First-principles data

SrPd2Ga5 in Immm, No. 71
functional: DFT (r2SCAN)
interband imaginary permittivity ε″ at 3 eV: 8.2
interband imaginary permittivity ε″ at 5 eV: 6.2

La2CuAl3 in P63/mmc
functional: DFT (r2SCAN)
interband imaginary permittivity ε″ at 0.5 eV: 69
interband imaginary permittivity ε″ at 0.75 eV: 62
interband imaginary permittivity ε″ at 1 eV: 43
interband imaginary permittivity ε″ at 1.25 eV: 31
interband imaginary permittivity ε″ at 1.5 eV: 29
interband imaginary permittivity ε″ at 2 eV: 29

CePu4Co3 in P4/mbm, No. 127
functional: DFT (r2SCAN)
interband imaginary permittivity ε″ at 0.5 eV: 96
interband imaginary permittivity ε″ at 0.75 eV: 70
interband imaginary permittivity ε″ at 1 eV: 56
interband imaginary permittivity ε″ at 1.25 eV: 47
interband imaginary permittivity ε″ at 1.5 eV: 42
interband imaginary permittivity ε″ at 2 eV: 31

TbPdSb2 in P4/nmm, No. 129
functional: DFT (r2SCAN)
interband imaginary permittivity ε″ at 0.5 eV: 100
interband imaginary permittivity ε″ at 0.75 eV: 48
interband imaginary permittivity ε″ at 1 eV: 35
interband imaginary permittivity ε″ at 1.25 eV: 25
interband imaginary permittivity ε″ at 1.5 eV: 15
interband imaginary permittivity ε″ at 2 eV: 9.0

Y2IrPdC in P4/mmm, No. 123
functional: DFT (r2SCAN)
interband imaginary permittivity ε″ at 0.5 eV: 25
interband imaginary permittivity ε″ at 0.75 eV: 28
interband imaginary permittivity ε″ at 1 eV: 18
interband imaginary permittivity ε″ at 1.25 eV: 14
interband imaginary permittivity ε″ at 1.5 eV: 14
interband imaginary permittivity ε″ at 2 eV: 13

La4CS3 in P2/c, No. 13
functional: DFT (r2SCAN)
interband imaginary permittivity ε″ at 0.5 eV: 27
interband imaginary permittivity ε″ at 0.75 eV: 8.9
interband imaginary permittivity ε″ at 1 eV: 3.7
interband imaginary permittivity ε″ at 1.25 eV: 1.8
interband imaginary permittivity ε″ at 1.5 eV: 1.9
interband imaginary permittivity ε″ at 2 eV: 3.3

FeNi3Pt4 in I4/mmm, No. 139
functional: DFT (r2SCAN)
interband imaginary permittivity ε″ at 0.5 eV: 72
interband imaginary permittivity ε″ at 0.75 eV: 59
interband imaginary permittivity ε″ at 1 eV: 45
interband imaginary permittivity ε″ at 1.25 eV: 37
interband imaginary permittivity ε″ at 1.5 eV: 32
interband imaginary permittivity ε″ at 2 eV: 27

Ca4Pt3Ge in Pmm2, No. 25
functional: DFT (r2SCAN)
interband imaginary permittivity ε″ at 0.5 eV: 28
interband imaginary permittivity ε″ at 0.75 eV: 23
interband imaginary permittivity ε″ at 1 eV: 20
interband imaginary permittivity ε″ at 1.25 eV: 17
interband imaginary permittivity ε″ at 1.5 eV: 15
interband imaginary permittivity ε″ at 2 eV: 14

Nb6VRh in Pm-3, No. 200
functional: DFT (r2SCAN)
interband imaginary permittivity ε″ at 3 eV: 17
interband imaginary permittivity ε″ at 5 eV: 13

YPt2Si2 in I4/mmm
functional: DFT (r2SCAN)
interband imaginary permittivity ε″ at 0.5 eV: 41
interband imaginary permittivity ε″ at 0.75 eV: 41
interband imaginary permittivity ε″ at 1 eV: 30
interband imaginary permittivity ε″ at 1.25 eV: 22
interband imaginary permittivity ε″ at 1.5 eV: 19
interband imaginary permittivity ε″ at 2 eV: 11

CoNi6Pd in P4/mmm, No. 123
functional: DFT (r2SCAN)
interband imaginary permittivity ε″ at 0.5 eV: 80
interband imaginary permittivity ε″ at 0.75 eV: 41
interband imaginary permittivity ε″ at 1 eV: 37
interband imaginary permittivity ε″ at 1.25 eV: 35
interband imaginary permittivity ε″ at 1.5 eV: 29
interband imaginary permittivity ε″ at 2 eV: 21

V4PtGa in Cmc2_1, No. 36
functional: DFT (r2SCAN)
interband imaginary permittivity ε″ at 3 eV: 24
interband imaginary permittivity ε″ at 5 eV: 9.8

TiVMo4 in P4/mmm
functional: DFT (r2SCAN)
interband imaginary permittivity ε″ at 0.5 eV: 53
interband imaginary permittivity ε″ at 0.75 eV: 53
interband imaginary permittivity ε″ at 1 eV: 54
interband imaginary permittivity ε″ at 1.25 eV: 40
interband imaginary permittivity ε″ at 1.5 eV: 35
interband imaginary permittivity ε″ at 2 eV: 28

NbCr2B4 in Immm, No. 71
functional: DFT (r2SCAN)
interband imaginary permittivity ε″ at 3 eV: 14
interband imaginary permittivity ε″ at 5 eV: 12

SrPt3Ge2 in P6_3/mmc, No. 194
functional: DFT (r2SCAN)
interband imaginary permittivity ε″ at 3 eV: 9.8
interband imaginary permittivity ε″ at 5 eV: 6.8

Ag2SbAsSe4 in Imma, No. 74
functional: DFT (r2SCAN)
interband imaginary permittivity ε″ at 3 eV: 28
interband imaginary permittivity ε″ at 5 eV: 3.0

Ba4Cu3O6Se in Im-3m, No. 229
functional: DFT (r2SCAN)
interband imaginary permittivity ε″ at 0.5 eV: 5.9
interband imaginary permittivity ε″ at 0.75 eV: 4.7
interband imaginary permittivity ε″ at 1 eV: 5.2
interband imaginary permittivity ε″ at 1.25 eV: 4.8
interband imaginary permittivity ε″ at 1.5 eV: 2.5
interband imaginary permittivity ε″ at 2 eV: 2.0

Ag2Au3Zn2 in C2/m, No. 12
functional: DFT (r2SCAN)
interband imaginary permittivity ε″ at 3 eV: 6.2
interband imaginary permittivity ε″ at 5 eV: 4.0

Ta3Nb2W in P21/m
functional: DFT (r2SCAN)
interband imaginary permittivity ε″ at 0.5 eV: 90
interband imaginary permittivity ε″ at 0.75 eV: 33
interband imaginary permittivity ε″ at 1 eV: 15
interband imaginary permittivity ε″ at 1.25 eV: 12
interband imaginary permittivity ε″ at 1.5 eV: 12
interband imaginary permittivity ε″ at 2 eV: 15

SrCo3Ge2 in P6_3/mmc, No. 194
functional: DFT (r2SCAN)
interband imaginary permittivity ε″ at 3 eV: 9.5
interband imaginary permittivity ε″ at 5 eV: 6.5

Sr2Zn4AlGe3 in P-4m2
functional: DFT (r2SCAN)
interband imaginary permittivity ε″ at 0.5 eV: 22
interband imaginary permittivity ε″ at 0.75 eV: 18
interband imaginary permittivity ε″ at 1 eV: 18
interband imaginary permittivity ε″ at 1.25 eV: 12
interband imaginary permittivity ε″ at 1.5 eV: 11
interband imaginary permittivity ε″ at 2 eV: 21

Sc4CuAl3 in P4/mmm, No. 123
functional: DFT (r2SCAN)
interband imaginary permittivity ε″ at 3 eV: 12
interband imaginary permittivity ε″ at 5 eV: 8.2

Y2AuSi2 in P4/mbm, No. 127
functional: DFT (r2SCAN)
interband imaginary permittivity ε″ at 0.5 eV: 19
interband imaginary permittivity ε″ at 0.75 eV: 22
interband imaginary permittivity ε″ at 1 eV: 21
interband imaginary permittivity ε″ at 1.25 eV: 24
interband imaginary permittivity ε″ at 1.5 eV: 18
interband imaginary permittivity ε″ at 2 eV: 17

Cu8ZnAl4 in Pmm2, No. 25
functional: DFT (r2SCAN)
interband imaginary permittivity ε″ at 0.5 eV: 106
interband imaginary permittivity ε″ at 0.75 eV: 63
interband imaginary permittivity ε″ at 1 eV: 42
interband imaginary permittivity ε″ at 1.25 eV: 28
interband imaginary permittivity ε″ at 1.5 eV: 23
interband imaginary permittivity ε″ at 2 eV: 21

Y3IrPt2In2Sn in Amm2
functional: DFT (r2SCAN)
interband imaginary permittivity ε″ at 3 eV: 14
interband imaginary permittivity ε″ at 5 eV: 9.0

ScCo4Cu in F-43m, No. 216
functional: DFT (r2SCAN)
interband imaginary permittivity ε″ at 0.5 eV: 61
interband imaginary permittivity ε″ at 0.75 eV: 57
interband imaginary permittivity ε″ at 1 eV: 58
interband imaginary permittivity ε″ at 1.25 eV: 44
interband imaginary permittivity ε″ at 1.5 eV: 41
interband imaginary permittivity ε″ at 2 eV: 19

LiBaPd2Ge2 in P-3m1
functional: DFT (r2SCAN)
interband imaginary permittivity ε″ at 3 eV: 4.6
interband imaginary permittivity ε″ at 5 eV: 6.6

Ca2Ir4GeSi3 in P-4m2, No. 115
functional: DFT (r2SCAN)
interband imaginary permittivity ε″ at 3 eV: 10
interband imaginary permittivity ε″ at 5 eV: 6.2

SrMg4Ag in Pmma
functional: DFT (r2SCAN)
interband imaginary permittivity ε″ at 0.5 eV: 87
interband imaginary permittivity ε″ at 0.75 eV: 47
interband imaginary permittivity ε″ at 1 eV: 27
interband imaginary permittivity ε″ at 1.25 eV: 21
interband imaginary permittivity ε″ at 1.5 eV: 21
interband imaginary permittivity ε″ at 2 eV: 17

La2ZnGa3Al4 in P-4m2, No. 115
functional: DFT (r2SCAN)
interband imaginary permittivity ε″ at 3 eV: 22
interband imaginary permittivity ε″ at 5 eV: 6.9

Pd3Au3Al2 in P-62m, No. 189
functional: DFT (r2SCAN)
interband imaginary permittivity ε″ at 3 eV: 10
interband imaginary permittivity ε″ at 5 eV: 5.7

Rh2ZrSi in Cmcm, No. 63
functional: DFT (r2SCAN)
interband imaginary permittivity ε″ at 3 eV: 16
interband imaginary permittivity ε″ at 5 eV: 9.1